At the GGA-PBEsol level, double perovskite LiLa2TaO6 (+1% biaxial strain in the (001) plane) shows a calculated minimum direct energy gap of 3.936 eV.